Calculated properties

Calculations on GeSb$_2$Sn in R$\bar{3}$m with r2SCAN+rVV10 yield an energy of formation of 0.10 eV/atom.
Calculations on Al$_8$MgPt$_6$ in R$\bar{3}$ with r²SCAN yield a shear modulus of 77.0 GPa, a Young's modulus of 199 GPa, a Poisson ratio of 0.29, a density of 9.66 g/cm³, a hydrostatic bulk modulus of 157 GPa and a universal anisotropy index of 0.09.
Calculations on Ru$_5$TaV$_4$ in P4/mmm with r²SCAN yield a resistivity times mean free path along worst axis of 25.5 ×10⁻¹⁶ Ω m² and a spin polarisation of current of 8 %.
Calculations on AgCl$_6$PtRb in P312 with r2SCAN + spin-orbit coupling yield a r2SCAN gap with the coupling of 1.53 eV.
With r²SCAN, we obtain for Y$_2$Zn in I4/mmm an interband ε2 (3 eV) of 11 and an interband ε2 (5 eV) of 5.0.
Calculations on GeScTi in P$\bar{6}$2m with r²SCAN yield a magnetisation of 0.051 T and a spin polarisation at Fermi level of -12 %.
With r²SCAN, we obtain for Ge$_5$SeY$_8$ in I$\bar{4}$ a computed band gap of 0.00 eV.
With r²SCAN, we obtain for YIrSi2 in Cmcm a plasma frequency of 5.10 eV, a rms Fermi velocity of 6.62 ×10⁵ m/s, a resistivity times mean free path of 13.5 ×10⁻¹⁶ Ω m², a lowest plasma frequency of 2.74 eV, a highest plasma frequency of 6.21 eV and a resistivity times mean free path along best axis of 9.36 ×10⁻¹⁶ Ω m².
With r²SCAN, we obtain for Zn2TiON2 in Cmc21 a mean Bader charge (Zn) of 1.14 e, a mean Bader charge (Ti) of 2.08 e, a mean Bader charge (O) of -1.31 e and a mean Bader charge (N) of -1.53 e.
Calculations on Rh$_2$SiTa in Cmcm with r²SCAN yield an electrons per atom (filled shells, Rh 4d) of 8.3, a band centre from the Fermi level (filled shells, Rh 4d) of -3.41 eV, an electrons per atom (filled shells, Ta 5d) of 3.8, a band centre from the Fermi level (filled shells, Ta 5d) of -3.03 eV, an electrons per atom (filled shells, Si 3p) of 2.8 and a band centre from the Fermi level (filled shells, Si 3p) of -4.79 eV.
With r²SCAN, we obtain for GdYbAgS3 in C2/m a states at the Fermi level per eV per atom of its element (Ag 4d) of 0.002, a states at the Fermi level per eV per atom of its element (Gd 5d) of 0.024, a states at the Fermi level per eV per atom of its element (Gd 4f) of 0.003, a states at the Fermi level per eV per atom of its element (Yb 5d) of 0.012, a states at the Fermi level per eV per atom of its element (Yb 4f) of 2.36 and a states at the Fermi level per eV per atom of its element (S 3p) of 0.007.
Calculations on Hf$_4$IrPd$_3$ in Pm with r²SCAN yield a plasma frequency of 2.97 eV, a rms Fermi velocity of 3.01 ×10⁵ m/s, a resistivity times mean free path of 18.2 ×10⁻¹⁶ Ω m², a lowest plasma frequency of 2.93 eV, a highest plasma frequency of 3.06 eV and a resistivity times mean free path along best axis of 17.1 ×10⁻¹⁶ Ω m².
Calculations on Ag$_2$CoCuO$_4$ in P2/m with r2SCAN+U yield an elastic constant (C46) of -0.9 GPa.
With r2SCAN + spin-orbit coupling, we obtain for (NH4)2NaCrF6 in Fm-3m a spin magnetisation of 0.23 T.
With r2SCAN+U+rVV10, we obtain for ilesite (MnSO$_4$·4H$_2$O) a mean electron mass of 0.51 m_e.
With r²SCAN, we obtain for BaMg2Ag2Sn2 in R-3m a resistivity times mean free path along worst axis of 43.3 ×10⁻¹⁶ Ω m².
With r2SCAN+rVV10, we obtain for EuI$_6$Na$_3$ in C2 a nearest neighbours (Eu–I) of 3.12 Å and a nearest neighbours (Na–I) of 3.15 Å.
With r2SCAN shifted to the HSE06 gap, we obtain for K3B6O10Br in R3m a refractive index at long wavelengths of 1.59, an electronic permittivity of 2.53, a refractive index at 589 nm of 1.60, a birefringence at long wavelengths of 0.040, a birefringence at 589 nm of 0.042 and a Abbe number of 65. Experiment gives it a size of the birefringence of 0.046 (single crystal, at 1064 nm).
With HSE06, we obtain for Ba2Pd(AsO4)2 in C2/m a computed band gap of 3.67 eV.
Calculations on La2BiO5 in C2 with r²SCAN yield an elastic constant (C46) of -14.4 GPa.
With r2SCAN + spin-orbit coupling, we obtain for AsCdPSr$_2$ in Cmc2$_1$ a r2SCAN gap with the coupling of 1.10 eV.
Calculations on F$_6$HgNaRb$_2$ in I4/m with r²SCAN yield a computed least direct gap of 0.32 eV and a computed band gap with spin-orbit coupling of 0.28 eV.
With r²SCAN, we obtain for CNa$_2$O$_7$PTl in P2$_1$/m an electrons per atom (filled shells, Tl 6s) of 0.8, a band centre from the valence band top (filled shells, Tl 6s) of -6.51 eV, an electrons per atom (filled shells, Tl 6p) of 0.7, a band centre from the valence band top (filled shells, Tl 6p) of -4.76 eV, an electrons per atom (filled shells, C 2p) of 1.4 and a band centre from the valence band top (filled shells, C 2p) of -5.62 eV.
Calculations on Hg2NiPoO6 in R-3 with r2SCAN+U yield a field gradient Vzz (Ni) of -0.72 ×10²¹ V/m², a field gradient's asymmetry (Ni) of 0.20, a quadrupole coupling size (Ni) of 2.82 MHz, a highest NQR line (Ni) of 1.42 MHz, a field gradient Vzz (Po) of -0.96 ×10²¹ V/m² and a field gradient's asymmetry (Po) of 0.25.